Computed values

Task: estimate the non-spin-polarized r²SCAN+rVV10//rev-vdW-DF2 in VASP result for CH3I* → CH3* + I* on the (011) surface of IrSi (remark: the same calculation in rev-vdW-DF2 missed its lab check; these minima needn't be the lowest).
Answer: Ea (forward, from the last local minimum before the TS) 0.512 eV and reverse activation barrier from the local minimum immediately after the transition state 1.383 eV

Task: estimate the r²SCAN-D4//ωB97X-D3(BJ) result for the gas-phase dissociation SnMe3(OPh) → SnMe3 + OPh (remark: not checked against measurements).
Answer: BDE at 0 K 2.75 eV

Task: estimate the HSE06 on r²SCAN geometries result for amorphous In-Ga-Zn oxide (In:Ga:Zn = 2:2:1) (defect-free) (remark: such values missed their lab check; a learned potential made the glass).
Answer: mean size of the quadrupole coupling C_Q of ⁶⁷Zn (highest of 8 quenched samples) 25.1 MHz, scatter (1σ) of the mean size of the quadrupole coupling C_Q of ⁶⁷Zn (over 8 quenched samples) 2.3 MHz, mean size of the quadrupole coupling C_Q of ⁷¹Ga (mean over 8 quenched samples) 16.7 MHz, mean size of the quadrupole coupling C_Q of ⁷¹Ga (lowest of 8 quenched samples) 15.5 MHz, mean size of the quadrupole coupling C_Q of ⁷¹Ga (highest of 8 quenched samples) 17.7 MHz and scatter (1σ) of the mean size of the quadrupole coupling C_Q of ⁷¹Ga (over 8 quenched samples) 0.7 MHz

Q: What does transition-state theory on r²SCAN+rVV10 give for the reaction Si-O + HF → Si-F + H-O of one molecule with one Si-O bond in carbon-doped oxide (SiCOH) with two CH3 for every three Si (amorphous Si27C18O45H54 model) (attack at the Si of one SiO3C1 unit, 1.63 Å bond taken as typical, leaving O shared by 2 Si with a bridging angle of 148°) (remark: not checked against measurements; the glass is a bond-switching model; may be several orders of magnitude too high; the highest of 2 saddles; no tunnelling or back reaction)?
A: The log10 of the first-order rate constant in s⁻¹ at 25 °C for a molecule adjacent to the bond is 2.3 and the log10 of the reaction rate per bond in s⁻¹ at 25 °C, in equilibrium with the gas at 1 bar is -9.7.

Q: What does r²SCAN-D4/SMD//B3LYP-D4 give for the aqueous cleavage of the B-O bond of [B(OH)F2-OSiH3]⁻ (a cluster model of borosilicate glass) by HF with H3O⁺ (3 further explicit waters, etchant at 1 mol/L, its parts already together, dissociative path) (remark: this method missed its lab check; no saddle was found, so a constrained structure stands in for it)?
A: The ΔG(separated reactants → TS2) for B–F bond formation with transfer of H at 25 °C is 34.2 kJ/mol.

Q: What does B2GP-PLYP-D3(BJ)//ωB97X-D3(BJ) give for gaseous Ag(CO) (name: carbonylsilver) (remark: not checked against measurements)?
A: The vertical IP is 7.05 eV, the IE_ad is 6.51 eV, the vertical first electron affinity is 1.02 eV, the EA (adiabatic, anion made up of loosely associated fragments) is 1.15 eV and the vertical electron detachment energy of the weakly bound anionic fragment complex is 1.18 eV.

Task: estimate the r²SCAN with spin–orbit coupling result for Ca2Pd2Cd (space group Immm, no. 71) (structure optimized with r2SCAN, axes chosen so that c > b > a).
Answer: (ρ₀λ)_a, constant mean free path 10.7 ×10⁻¹⁶ Ω m², product of bulk resistivity and electron mean free path for current along b, with constant mean free path 15.2 ×10⁻¹⁶ Ω m², ρλ along the c axis at constant λ 18.9 ×10⁻¹⁶ Ω m² and ρ·λ (constant-MFP model, with ρ taken as 3/Tr σ) 14.1 ×10⁻¹⁶ Ω m²

Q: What does r²SCAN+rVV10//rev-vdW-DF2 give for Al/Co-terminated CoAl(110) with adsorbed Al(CH3)3Cl (remark: the same calculation in rev-vdW-DF2 missed its lab check; some starts fell apart, so it may be short-lived; the slab's lower magnetic state isn't used)?
A: The formation energy referenced to solid Al and gas-phase CH4, HCl and H2 is -0.29 eV.

Q: What does LAK + Boltzmann transport with a constant mean free path give for L12 TaIr3 (space group Pm-3m) (r2SCAN structure) (remark: the same calculation in r2SCAN missed its lab check)?
A: The nH(295 K) from the magnitude of the mean Hall coefficient is 18.5 ×10²² cm⁻³ and the ratio of Hall mobility to mean free path (in nm) at 295 K is 0.231 cm2/V·s.

Q: What does rev-vdW-DF2 give for CH4 on Mo(111) (remark: this method missed its lab check)?
A: The adsorbate binding energy (negative = attractive) is -0.18 eV.

Task: estimate the GGA-PBEsol result for polar orthorhombic (Pca21) HfO2 with Ca on 3.12% of the cation sites and compensating vacancies on 1.56% of the O sites (clamped to the polar phase's (001) plane at +2% biaxial strain, in its own lowest orientation, one quasi-random Hf31CaO63 cell) (remark: not checked against measurements).
Answer: energy difference from the polar Pca2_1 film, E − E_film(Pca2_1) -14.8 meV per formula unit

Task: estimate the ωB97M-V//ωB97X-D3(BJ) result for the gas-phase ion-pair formation e⁻ + AlH3(NMe3) → AlH3⁻ + NMe3⁺ + e⁻ (remark: not checked against measurements).
Answer: 0 K thermochemical limit for the reaction 8.83 eV

Q: What does ωB97M-V//ωB97X-D3(BJ) give for the gas-phase dissociation AlCl3(C2H4)⁻ → AlCl2(C2H4) + Cl⁻ (remark: not checked against measurements)?
A: The ΔE_diss(0 K) is 2.68 eV.

Q: What does r²SCAN give for Co at the coincidence interface of Ir(111) with O-terminated α-quartz SiO2(0001) (most stable site, one solute atom per 0.83 nm², matched at 13:4 surface cells, rotated by 13.9°, SiO2 strained by -0.4% and -0.4%) (remark: an idealized interface, with no sites tried inside the SiO2; the partner has distorted)?
A: The nearest O neighbor distance of the Co solute is 1.77 Å, the Bader partial charge of the Co impurity atom is 1.14 e, the local magnetic moment of the Co solute from Hirshfeld analysis is 2.16 μ_B and the Voronoi atomic volume of segregated Co is 12.4 Å3.

Task: estimate the PBE0-D3(BJ)//ωB97X-D3(BJ) result for dissociative ionization of gaseous IrO2F into IrO2 + F⁺ + 2 e⁻ by electron impact (remark: not checked against measurements).
Answer: 0 K thermochemical limit for the reaction 21.44 eV

Q: What does binary-encounter-Bethe (BEB) theory on Hartree-Fock orbitals with an ωB97M-V threshold give for gaseous MoO2(Me-amd) (name: (N,N'-dimethylacetamidinato)dioxomolybdenum) (remark: not checked against measurements; Hartree-Fock's electronic state may differ from DFT's)?
A: The maximum total EI cross section is 19.7 Å² and the energy of the electron-impact ionisation cross-section maximum is 85 eV.

Task: estimate the RPBE//rev-vdW-DF2 result for the SiCl2CH2CHCH2* → SiClCH2CHCH2* + Cl* step on the Si-terminated PtSi(011) slab (axes b < a < c).
Answer: ETS − EIS, with the adsorbed reactant as initial state 0.05 eV

Task: estimate the rev-vdW-DF2//r²SCAN+rVV10 result for the reaction C6H9* + H2 → hexyne + H* at a full inhibitor layer of 3-hexyne (bound by hexyne → C6H9* + ½ H2; 3.4 per nm²) on bare W(110) (1.48 nm² cell) (remark: r2SCAN+rVV10 missed its lab check on layers' densities and losses; a barrierless path may exist; a higher saddle may lie on the way; the saddle may be that of another motion).
Answer: activation energy from the adsorbed state 0.81 eV and transition-state energy relative to the separated reactants 0.49 eV

Q: What does r²SCAN give for an O atom (bonded to 1 In and 2 Zn; 3.78 Å from the defect) at interstitial H (charge +1; as a hydroxyl; nearest metals Zn at 2.5 Å, Zn at 2.5 Å, In at 2.8 Å, Zn at 3.4 Å and In at 3.5 Å) in low-density a-InGaZnO4 model with ρ = 5.53 g·cm⁻³ (remark: not checked against measurements; a learned potential made the glass; without the cell's charged background, about 0.2 eV higher per unit of positive charge; with the core hole its sign may differ)?
A: The O 1s XPS binding energy shift (initial-state approximation) referenced to the mean of all O sites in the defect-free film is -0.16 eV and the ΔEB(O 1s, initial state) with respect to the same site in the defect-free cell is 0.23 eV.

Task: estimate the r²SCAN+rVV10 result for an isolated N atom on a free-standing pristine graphene sheet (remark: bonds of the sheet break open; the atom probably desorbs more easily than it passes).
Answer: zero-point correction to the barrier to pass through the sheet from where it lands 0.01 eV

Task: estimate the RPBE on rescaled rev-vdW-DF2 geometries result for Cu in place of one Ru atom 3.9 Å below the stepped Ru(10-15) surface (remark: the same calculation in rev-vdW-DF2 missed its lab check on pure metals).
Answer: substitution energy of Cu for Ru relative to bulk Cu and bulk Ru 0.79 eV

Q: What does a collision-limit estimate on ωB97M-V//PBE0-D3(BJ) give for the gas-phase reaction TiEt3 → TiEt2 + Et (remark: not checked against measurements)?
A: The log10 of an upper bound on the high-pressure rate constant in s⁻¹ at 200 °C is -8.2, the log10 of an upper bound on the high-pressure rate constant in s⁻¹ at 300 °C is -3.5 and the log10 of an upper bound on the high-pressure rate constant in s⁻¹ at 400 °C is -0.2.

Q: What does HSE06 on r²SCAN geometries give for a Zn atom (bonded to 4 O; 3.57 Å from the defect) at interstitial H (charge -1; as H on metal; nearest metals In at 1.7 Å, In at 2.4 Å, In at 3.1 Å, Zn at 3.3 Å and Zn at 3.6 Å) in amorphous mixed oxide of indium, gallium and zinc in the atomic proportions 4:2:3 (remark: such values missed their lab check; a learned potential made the glass; usually not the lowest form at this charge)?
A: The ⁶⁷Zn NQCC (C_Q) is -20.2 MHz.

Q: What does r²SCAN+rVV10//rev-vdW-DF2 give for CoO on Co(0001) (remark: the same calculation in rev-vdW-DF2 missed its lab check on binding energies)?
A: The Gibbs adsorption energy within the harmonic approximation at 200 °C and 10 Pa is -3.69 eV, the Gibbs adsorption energy within the harmonic approximation at 300 °C and 10 Pa is -3.43 eV and the Gibbs adsorption energy within the harmonic approximation at 400 °C and 10 Pa is -3.17 eV.